F dopant at the O site of amorphous In-Ga-O with cation ratio In:Ga = 2:1, charge -1, as a fluoride ion, with two electrons trapped near it, with F bonded to Ga at 1.99 Å, In at 2.13 Å, In at 2.20 Å by r2SCAN (remark: a learned potential made the glass) => highest harmonic wavenumber of the defect's atoms, with the host held 488 cm-1, Bader charge of that F -0.80 e
interstitial O in a-InGaZnO<sub>4</sub> at a reduced density of 4.75 g/cm³, charge -2, as an oxide ion, with O bonded to Ga at 1.85 Å, Ga at 2.10 Å, In at 2.13 Å by r2SCAN (remark: a learned potential made the glass) => highest harmonic wavenumber of the defect's atoms, with the host held 596 cm-1, Bader charge of that O -1.29 e
interstitial F in amorphous Ga-Zn oxide (Ga:Zn = 1:1), charge -1, as a fluoride ion, with F bonded to Zn at 1.95 Å, Zn at 1.97 Å, Zn at 2.43 Å by r2SCAN (remark: a learned potential made the glass) => highest harmonic wavenumber of the defect's atoms, with the host held 466 cm-1, Bader charge of that F -0.79 e
F_O in amorphous In-Ga-Zn-O (In:Ga:Zn = 4:1:1), charge -1, as a fluoride ion, with two electrons trapped near it, with F bonded to In at 2.10 Å, In at 2.28 Å by r2SCAN (remark: a learned potential made the glass; the ion has left its site, so it's more like an interstitial near a neutral vacancy; in a larger cell the conduction band may take its electrons) => highest harmonic wavenumber of the defect's atoms, with the host held 366 cm-1, Bader charge of that F -0.79 e